| Formula | Symmetry | System | experiment | Theory | Remark | Ionization potential [eV] |
|---|---|---|---|---|---|---|
| ThZrO4 | P2/c | (11-1) surface | - | r2SCAN | - | 6.55 |
| CaCdO₂ (calcium cadmium oxide) | Pnma | (102) face | - | r2SCAN | - | 4.17 |
| AgCuZnSiS4 | P21/c | (120) surface | - | r2SCAN | - | 5.08 |
| Ba₂SrAs₄ (barium strontium arsenide) | Fdd2 | (010) face | - | r2SCAN+rVV10 | - | 3.23 |
| CdCN2 | I-42d | (110) surface | - | r2SCAN | - | 5.90 |
| baria (BaO) | P6₃/mmc | (0001) face | BaO (Fm-3m): ionisation energy 5 eV (photoemission threshold) | r2SCAN | - | 3.14 |
| HI₅Mo₃O | C2/c | (11-1) face | - | r2SCAN | - | 5.57 |
| La₃AgSnS₇ (lanthanum silver tin sulfide) | P6₃ | (10-10) face | - | r2SCAN | - | 5.81 |
| TlVO3 | Pbcm | (010) surface | - | r2SCAN+U+rVV10 | - | 7.20 |
| IPbSbSeTe | Pnma | (100) face | - | r2SCAN+rVV10 | - | 5.31 |
| dibismuth tritelluride (Bi₂Te₃) | P-3m1 | (0001) face | Bi2Te3 (R-3m): ionisation energy 5.3 eV (photoemission threshold) | r2SCAN+D4 | - | 5.63 |
| Eu₂HoTaO₆ (europium holmium tantalum oxide) | P2₁/c | (10-1) face | - | r2SCAN | 4f levels left out | 2.29 |